Simulation summary

ZrTi2Ru3 (P4/mmm, tetragonal), (110) surface plane, slab thickness = 6.6 Å by PBEsol => density of electronic states g(E) within roughly 0.2 eV on either side of the Fermi level 0.816 states/eV per atom